First-principles data

m-hafnium(IV) oxide, Lu_Hf–Sr_Hf complex / HSE06 (remark: shallow levels aren't counted) / min. stable charge state -3 e